Formula	Method	E<sub>v</sub>(ZnCN<sub>2</sub>) - E<sub>v</sub>(Pb<sub>2</sub>ZrTiO<sub>6</sub>) [eV]
tetragonal ZnCN<sub>2</sub>(100) deposited on tetragonal Pb<sub>2</sub>ZrTiO<sub>6</sub>(100) [perovskite (110)]	r²SCAN+rVV10 with HSE06 band edges	-0.782